RPBE run on near-interface As dangling bond with two As-Ga back bonds in Al2O3/As-terminated GaAs(001), 0.7 Å into the GaAs from interface 1, the upper As-terminated (001) face of GaAs against Al2O3, total charge 0, reaction: among the atoms of As• + HCl, a step that breaks Cl-H and forms As-H and Al-Cl (remark: one path at one site in one model; a more direct path may be much lower; not checked against measurements) finished: transition-state energy relative to the isolated neutral dangling bond and gas-phase HCl = 1.57 eV
LC-ωPBE run on near-interface As dangling bond in Al2O3/In0.5Ga0.5As(110) with two As-Ga back bonds and one As-In back bond, 1.0 Å into the In0.5Ga0.5As from interface 1, the upper (110) face of In0.5Ga0.5As against Al2O3, total charge 0, reaction: among the atoms of As• + HCl, a step that breaks As-Ga, Al-O, Al-O, Al-O, Al-Cl and O-H and forms As-Cl, Ga-O, Al-O, Al-H, O-Al, Al-O and Al-H (remark: one path at one site in one model; a more direct path may be much lower; may include a change elsewhere in the stack; not checked against measurements) finished: transition-state energy relative to the isolated neutral dangling bond and gas-phase HCl = 2.27 eV